Simulation summary

r2SCAN-D4//ωB97X-D3(BJ) run on pre-reaction complex of the gas-phase protolysis RuF5 + H2O2 → Ru(OOH)F4 + HF, total spin 3/2 (remark: not checked against measurements) finished: enthalpy at 298 K relative to the separated reactants = -15.4 kJ/mol
PBE0-D3(BJ)//ωB97X-D3(BJ) run on gas-phase NbI5 + Al(C2H5)3 ligand-exchange product complex before dissociation into Nb(C2H5)I4 and Al(C2H5)2I, singlet state (remark: not checked against measurements) finished: enthalpy at 298 K relative to the separated reactants = -121.0 kJ/mol